First-principles data

solid Mn(C7H11)(CO)3 (C7H11 has SMILES C=C(C)[CH-]C(=C)C), molecular crystal, space group P21/m, 2 formula units per primitive cell by rev-vdW-DF2 → mean Mn-C bond length 2.031 Å, shortest intermolecular O-H contact 2.42 Å, shortest intermolecular C-H contact 2.99 Å, shortest intermolecular C-C contact 3.56 Å, shortest intermolecular Mn-C contact 4.38 Å
solid MnSn(C12H26N2)(C5H5)(CO)2 (C12H26N2 has SMILES CC([N-]C(C)(C)C)C(C)[N-]C(C)(C)C), molecular crystal, space group P21/c, 4 formula units per primitive cell, an ordered model of a disordered crystal by rev-vdW-DF2 → mean Mn-C bond length 2.032 Å, mean Sn-N bond length 2.048 Å, mean Mn-Sn bond length 2.486 Å, shortest intermolecular O-H contact 2.40 Å, shortest intermolecular H-H contact 2.12 Å, shortest intermolecular C-H contact 2.74 Å